First-principles data

(Sr, Zr)-codoped w-AlN with Sr on 4.17% and Zr on 4.17% of cation sites, zero stress, single Al44Sr2Zr2N48 SQS, lowest-energy unconstrained switching path found, 48 f.u. reversed by PBEsol (remark: not checked against measurements) → polarization reversal barrier 75.5 meV per formula unit
polar orthorhombic (Pca21) HfO2 with Y on 6.25% of the cation sites and Mo on 3.12% of the cation sites, stress-free, one quasi-random Hf29Y2MoO64 cell, uniform polarization reversal with oxygen crossing the cation planes, through Pbcm by PBEsol (remark: not checked against measurements) → polarization reversal barrier 160.5 meV per formula unit, energy difference between the reversed and initial states at fixed dopant positions 1.5 meV per formula unit, spontaneous polarization Ps (half the switched charge along c) 67.8 μC/cm2
wurtzite GaN with Li on 8.33% of the cation sites and Si on 16.7% of the cation sites, stress-free, one quasi-random Ga36Si8Li4N48 cell, uniform polarization reversal through the layered hexagonal structure by HSE06 on r²SCAN+rVV10 geometries (remark: not checked against measurements) → polarization reversal barrier 479.1 meV per formula unit
(Zn, Ti)-codoped w-AlN with Zn on 8.33% and Ti on 8.33% of cation sites, film orientation (0001), +3% biaxial strain, single quasi-random Al40Zn4Ti4N48 supercell, lowest unconstrained path located for switching 48 formula units by r²SCAN+rVV10 (remark: not checked against measurements) → polarization reversal barrier 68.4 meV per formula unit
polar orthorhombic (Pca21) HfO2 with Sc on 12.5% of the cation sites and compensating vacancies on 3.12% of the O sites, (001) film at 0% biaxial strain, one quasi-random Hf28Sc4O62 cell, uniform polarization reversal with oxygen crossing the cation planes, through Pbcm by r²SCAN+rVV10 (remark: not checked against measurements) → polarization reversal barrier 158.1 meV per formula unit, energy difference between the reversed and initial states at fixed dopant positions 7.2 meV per formula unit, spontaneous polarization Ps (half the switched charge along c) 70.4 μC/cm2
(Ca, Ti)-codoped w-AlN with Ca on 16.7% and Ti on 16.7% of cation sites, film orientation (0001), +2% biaxial strain, single quasi-random Al32Ca8Ti8N48 supercell, lowest unconstrained path located for switching 48 formula units by PBEsol (remark: not checked against measurements) → polarization reversal barrier 40.6 meV per formula unit
wurtzite Al0.67Sc0.33N with substitutional Hf (8.33% of cations) and substitutional C (8.33% of anions), zero stress, single Al28Sc16Hf4C4N44 SQS, lowest-energy unconstrained switching path found, 48 f.u. reversed by LDA (remark: not checked against measurements) → polarization reversal barrier 30.8 meV per formula unit
polar orthorhombic HfO2 with Sn substituting for 6.25% of the cations, (001)-oriented film at -2% epitaxial strain, biaxial, one Hf30Sn2O64 special quasirandom structure, uniform switching through the t-phase by r2SCAN (remark: not checked against measurements) → polarization reversal barrier 89.5 meV per formula unit, energy difference between the reversed and initial states at fixed dopant positions 0.6 meV per formula unit, spontaneous polarization Ps (half the switched charge along c) 57.4 μC/cm2
Pca2₁ ZrO2 with Ba on 6.25% and W on 6.25% of the cation sites, zero stress, single Zr28Ba2W2O64 SQS cell, homogeneous polarization switching with polar and spacer layers interchanged by r²SCAN+rVV10 (remark: not checked against measurements) → polarization reversal barrier 13.0 meV per formula unit, energy difference between the reversed and initial states at fixed dopant positions -9.1 meV per formula unit, spontaneous polarization Ps (half the switched charge along c) 47.9 μC/cm2
wurtzite-structure Al0.75Sc0.25N with 6.25% anion-site occupancy by oxygen and 2.08% charge-compensating metal-site vacancies, ε = -3% (biaxial), (0001) film, Al35Sc12N45O3 SQS supercell, collective wurtzite-to-wurtzite inversion via the layered-hexagonal geometry by HSE06 on r²SCAN+rVV10 geometries (remark: not checked against measurements) → polarization reversal barrier 505.5 meV per formula unit
Er-doped polar orthorhombic HfO2 (Pca2₁) with Er on 6.25% of cation sites and charge-compensating vacancies on 1.56% of O sites, uniform switching with polar-spacer interchange, (111) film, ε_biax = -2%, one quasirandom Hf30Er2O63 cell by LDA (remark: not checked against measurements) → polarization reversal barrier 54.7 meV per formula unit, energy difference between the reversed and initial states at fixed dopant positions 18.4 meV per formula unit, spontaneous polarization Ps (half the switched charge along c) 56.0 μC/cm2
wz-ZnS with a cation-site Cd concentration of 8.33%, zero stress, single Zn44Cd4S48 SQS, lowest-energy unconstrained switching path found, 48 f.u. reversed by PBEsol (remark: not checked against measurements) → polarization reversal barrier 76.9 meV per formula unit
(Be, Ti)-codoped w-GaN with Be on 8.33% and Ti on 8.33% of cation sites, stress-free, single Ga40Be4Ti4N48 special quasirandom structure, collective polarization reversal through the hexagonal-BN-like intermediate by r²SCAN+rVV10 (remark: not checked against measurements) → polarization reversal barrier 373.2 meV per formula unit, energy difference between the reversed and initial states at fixed dopant positions -2.1 meV per formula unit, spontaneous polarization Ps (half the switched charge along c) 134.3 μC/cm2
Lu-doped polar orthorhombic HfO2 (Pca2₁) with Lu on 6.25% of cation sites and charge-compensating vacancies on 1.56% of O sites, (111) film, +2% biaxial strain, Hf30Lu2O63 SQS cell, homogeneous polarization switching via Pbcm with O crossing the cation planes by r²SCAN+rVV10 (remark: not checked against measurements) → polarization reversal barrier 179.4 meV per formula unit, energy difference between the reversed and initial states at fixed dopant positions -3.3 meV per formula unit, spontaneous polarization Ps (half the switched charge along c) 70.3 μC/cm2, spontaneous polarisation normal to the film surface, Ps,⊥ 40.0 μC/cm2
(Be, Ti)-codoped w-GaN with Be on 12.5% and Ti on 12.5% of cation sites, zero stress, single Ga36Be6Ti6N48 SQS, lowest-energy unconstrained switching path found, 48 f.u. reversed by HSE06 on r²SCAN+rVV10 geometries (remark: not checked against measurements) → polarization reversal barrier 83.2 meV per formula unit
wurtzite AlN with Li on 4.17% of the cation sites and Hf on 8.33% of the cation sites, stress-free, one quasi-random Al42Hf4Li2N48 cell, uniform polarization reversal through the layered hexagonal structure by LDA (remark: not checked against measurements) → polarization reversal barrier 126.5 meV per formula unit, energy difference between the reversed and initial states at fixed dopant positions -0.1 meV per formula unit, spontaneous polarization Ps (half the switched charge along c) 128.8 μC/cm2